formula & space group & system & method & valence band maximum below the vacuum level [eV] \\
\hline
Si$_{2}$CGe (100) & #31 & 10.1 Å film & DFT-r2SCAN & 5.07 \\
ordered Hg$_{0.5}$Zn$_{0.5}$Te (11$\bar{2}$0) & #160 & 4.4 Å film & DFT-HSE06 & 5.66 \\
gallium(II) sulfide (GaS) & - & nanosheet & DFT-PBEsol & 6.31 \\
HfZrSn$_{2}$S$_{8}$ & #6 & nanosheet, 2 layers & HSE06@PBE & 7.19 \\